Simulation summary

(001)-oriented MgZr$_{3}$ surface in Pmmn, No. 59, thickness t = 11.0 Å | DFT-r2SCAN | ⟨d$_{NN}$⟩ 3.045 Å | slab thickness d between the centres of the outermost atoms 9.375 Å | separation of the closest pair of atoms 2.998 Å
(010)-oriented MgCd$_{2}$STe$_{2}$ surface in Imm2, No. 44, thickness t = 6.6 Å | DFT-HSE06 | ⟨d$_{NN}$⟩ 2.616 Å | slab thickness d between the centres of the outermost atoms 4.741 Å | separation of the closest pair of atoms 2.546 Å
(001)-oriented Ca$_{2}$MgS$_{3}$ surface in Immm, No. 71, thickness t = 11.6 Å | DFT-HSE06 | ⟨d$_{NN}$⟩ 2.669 Å | slab thickness d between the centres of the outermost atoms 9.578 Å | separation of the closest pair of atoms 2.578 Å
BiAlO$_{3}$, (001)-oriented film, ca. 10 Å thick, in the ordered crystal's own setting, outermost Bi sites occupied by La | DFT-PBEsol | ⟨d$_{NN}$⟩ 1.850 Å | separation of the outermost nuclei along the surface normal 8.216 Å | substituent–host NN distance in the slab 2.184 Å
(110)-oriented TiRh$_{8}$ surface in I4/mmm, No. 139, thickness t = 17.1 Å | DFT-r2SCAN | ⟨d$_{NN}$⟩ 2.650 Å | slab thickness d between the centres of the outermost atoms 15.07 Å | separation of the closest pair of atoms 2.613 Å
(11-20)-oriented AgZnGa surface in P3m1, No. 156, thickness t = 4.4 Å | DFT-r2SCAN | ⟨d$_{NN}$⟩ 2.647 Å | slab thickness d between the centres of the outermost atoms 3.238 Å | separation of the closest pair of atoms 2.608 Å
Y3RhPd2In2Sn in Amm2, (010) surface, 19.7 Å film | DFT-r2SCAN | ⟨d$_{NN}$⟩ 2.816 Å | slab thickness d between the centres of the outermost atoms 18.08 Å | separation of the closest pair of atoms 2.687 Å
(100)-oriented Cs$_{2}$ReFBr$_{5}$ surface in I4mm, No. 107, thickness t = 14.9 Å | DFT-HSE06 (remark: not the ground state) | ⟨d$_{NN}$⟩ 2.619 Å | slab thickness d between the centres of the outermost atoms 14.71 Å | separation of the closest pair of atoms 1.938 Å
In3Al2AsSb4 in I-4m2, (100) surface, 6.7 Å film | DFT-HSE06 | ⟨d$_{NN}$⟩ 2.689 Å | slab thickness d between the centres of the outermost atoms 5.184 Å | separation of the closest pair of atoms 2.455 Å
(001)-oriented Pd$_{2}$AsSe surface in P2$_{1}$/c, No. 14, thickness t = 8.5 Å | DFT-r2SCAN | ⟨d$_{NN}$⟩ 2.464 Å | slab thickness d between the centres of the outermost atoms 8.357 Å | separation of the closest pair of atoms 2.427 Å
(10-10)-oriented LiLaAg$_{2}$P$_{2}$ surface in P-3m1, No. 164, thickness t = 7.4 Å | DFT-PBEsol | ⟨d$_{NN}$⟩ 2.541 Å | slab thickness d between the centres of the outermost atoms 5.810 Å | separation of the closest pair of atoms 2.406 Å
(100)-oriented SnTe$_{3}$ surface in P4/nmm, No. 129, thickness t = 6.6 Å | DFT-r2SCAN | ⟨d$_{NN}$⟩ 2.954 Å | slab thickness d between the centres of the outermost atoms 4.412 Å | separation of the closest pair of atoms 2.915 Å
(11-20)-oriented Y$_{4}$InSnC$_{2}$ surface in P-6m2, No. 187, thickness t = 8.9 Å | DFT-r2SCAN | ⟨d$_{NN}$⟩ 2.518 Å | slab thickness d between the centres of the outermost atoms 7.128 Å | separation of the closest pair of atoms 2.297 Å
SrTlO2Br in P21/m, (001) surface, 16.4 Å film | DFT-HSE06 | ⟨d$_{NN}$⟩ 2.284 Å | slab thickness d between the centres of the outermost atoms 13.96 Å | separation of the closest pair of atoms 2.014 Å
(110)-oriented Pb$_{7}$S$_{2}$Se$_{2}$Te$_{3}$ surface in P-1, No. 2, thickness t = 8.5 Å | DFT-HSE06 | ⟨d$_{NN}$⟩ 2.819 Å | slab thickness d between the centres of the outermost atoms 7.750 Å | separation of the closest pair of atoms 2.714 Å
(11-20)-oriented YTlSeTe surface in P-6m2, No. 187, thickness t = 4.2 Å | DFT-HSE06 | ⟨d$_{NN}$⟩ 2.940 Å | slab thickness d between the centres of the outermost atoms 2.777 Å | separation of the closest pair of atoms 2.714 Å